Co(CO)3(NO) on 1 ML H-capped Si(111) (one H atop each top Si), associative (non-dissociative) adsorption at 0.87 nm⁻² by ωB97M-V//r2SCAN+rVV10 (remark: not checked against measurements) → adsorption energy (negative if bound) -0.34 eV